Simulation summary

r²SCAN run on InMo4Se8 (F-43m) finished: electrons per atom (filled shells, In 5s) = 1.0, band centre from the valence band top (filled shells, In 5s) = -6.69 eV, electrons per atom (filled shells, In 5p) = 1.6, electrons per atom (filled shells, Mo 4d) = 5.2, band centre from the valence band top (filled shells, Mo 4d) = -2.41 eV, electrons per atom (filled shells, Se 4p) = 4.3
r2SCAN+U run on triclinic TiTa3(PO4)6 (P1, #1) finished: volume = 14.2 Å³/atom
r²SCAN run on monoclinic La2Ag3Sn2 (C2/m, #12) finished: elastic constant (C44) = 19.5 GPa, elastic constant (C55) = 17.0 GPa, elastic constant (C66) = 22.9 GPa, elastic constant (C15) = 0.6 GPa, elastic constant (C25) = -11.4 GPa, elastic constant (C35) = -4.1 GPa
r2SCAN+U+rVV10 run on monoclinic C4H6Mn2O6 (P21/c, #14) finished: hole mass (along b) = 3.2 m_e, hole mass (along c) = 12 m_e, hole mass (normal to the bc plane) = 43 m_e
r²SCAN run on Ti3Rh2Au3 (P-62m) finished: bulk modulus = 174 GPa
r²SCAN run on hexagonal YMg3Cu3 (P63/m, #176) finished: mean Bader basin volume (Y) = 16.2 Å³, mean Bader basin volume (Mg) = 9.0 Å³, mean Bader basin volume (Cu) = 28.7 Å³
r²SCAN run on monoclinic Ta2V3P2 (C2/m, #12) finished: absorption of a small sphere in water (400 to 700 nm) = 12 μm²/μm³, absorption of a small sphere in water (700 to 1350 nm) = 4.2 μm²/μm³
r2SCAN+rVV10 run on orthorhombic Y4CTe3 (Cmmm, #65) finished: mean Bader charge (Y) = 1.69 e, mean Bader charge (C) = -2.44 e, mean Bader charge (Te) = -1.44 e